We ran scalar-relativistic r²SCAN on a free pair of neutral palladium and lead atoms (lowest electronic state found, unrestricted calculation) and found that its net number of unpaired electrons at 1 Å is 2, its net number of unpaired electrons at 1.1 Å is 2, its net number of unpaired electrons at 1.2 Å is 2, its net number of unpaired electrons at 1.3 Å is 2, its net number of unpaired electrons at 1.4 Å is 2 and its net number of unpaired electrons at 1.5 Å is 2.